Computed values

When Au substituting for Si at the Σ7 (321)[-111] symmetric tilt grain boundary in diamond-cubic Si (most stable site, charge 0, one solute atom per 1.66 nm²) is calculated with DFT (r2SCAN), the r_min(Au–Si) measured from the solute is 2.36 Å, the Bader charge of the gold solute is -1.23 e, the atomic magnetic moment of the Au solute, Hirshfeld partitioning is 0.15 Bohr magnetons and the V_Vor(Au solute) is 20.5 Å3.